Calculated properties

Q: What does HSE06@PBE give for CdMgGa4O8 in F-43m (+2% biaxial strain in the (001) plane)?
A: The computed smallest direct gap is 3.686 eV.

Task: estimate the r2SCAN result for Ag₂CuSn in P3m1, #156 (at 10 GPa) (remark: doubtful).
Answer: density of states within about 0.2 eV of the Fermi level 0.287 states/eV per atom

Q: What does B3LYP give for CsLuHf₂O₆ in Amm2, #38 (at 1.5 GPa)?
A: The computed band gap is 5.93 eV.

Task: estimate the MACE-MPA-0 (machine-learned potential) result for Hf₂Zr₂SnS₁₀ in R-3m, #166.
Answer: lowest optical phonon at the zone centre (negative if imaginary) 26.29 cm⁻¹

Task: estimate the PBE result for GaPSe₄ in I-4, #82 (-3.6% biaxial strain in the (001) plane).
Answer: strain normal to the (001) plane 3.604 %

Q: What does PBEsol give for Ba₃VMnO₈ in R3m, #160?
A: The volume is 15.5 Å³/atom.

Q: What does SCAN give for ZrTiPd₂Si₄ in Pm, #6 (-1% biaxial strain in the (100) plane)?
A: The computed band gap is 0.00 eV.

Task: estimate the LDA result for Fe3CoNi8 in P2/m (-1.5% biaxial strain in the (010) plane).
Answer: volume 10.1 Å³/atom

Q: What does MACE-MPA-0 (machine-learned potential) give for MgCd2ZnO4 in Cm (-0.75% uniaxial strain along [100])?
A: The volume is 14.5 Å³/atom.

Q: What does AM05 give for InAlO₃ in R3c, #161 (on the lattice of BiAlO3)?
A: The computed smallest direct gap is 1.980 eV.

Task: estimate the PBE result for Cd₃B₂Sn₃C₂ in P-6m2, #187.
Answer: density of states within about 0.2 eV of the Fermi level 0.248 states/eV per atom

Task: estimate the PBEsol result for Mg₃Pd₃As₄ in P-43m, #215.
Answer: volume 20.8 Å³/atom

Q: What does PBEsol give for SnPbGe2 in P-4m2 (-1.5% biaxial strain in the (110) plane)?
A: The lattice constant a is 4.389 Å, the lattice constant c is 6.117 Å, the density is 6.641 g/cm³, the mean distance to the nearest neighbour is 2.663 Å, the shortest distance from Pb to its first shell of neighbours is 2.701 Å and the longest distance from Pb to its first shell of neighbours is 2.701 Å.

Q: What does PBE give for HfWCN in R3m, #160?
A: The density of states within about 0.2 eV of the Fermi level is 0.312 states/eV per atom and the mean Fermi velocity is 6.390 10⁵ m/s.

Q: What does PBEsol give for AgIn₃O₂ in R-3m, #166?
A: The lowest optical phonon at the zone centre (negative if imaginary) is -81.29 cm⁻¹.

Task: estimate the PET-OMAD-S (machine-learned potential) result for Ta₂H in C2/m, #12.
Answer: volume 12.5 Å³/atom